According to GGA-PBE, a (111) thin film of Au (about 12 Å thick) has a density of states within about 0.2 eV of the Fermi level of 0.304 states/eV per atom.
According to GGA-PBE, the rocksalt HfN(001) surface (13.5 Å film) has a density of states within about 0.2 eV of the Fermi level of 0.277 states/eV per atom.
At the PBE0@PBE level, the BaCaF4(11-20) surface (R-3m) (6.2 Å film) shows an ionization potential of 8.44 eV.
According to PET-OMat-S (machine-learned potential), a neutral Si vacancy in ZrCuSiP (P4/nmm) (32-atom cell, from the pure elements) has a defect formation energy of 2.05 eV.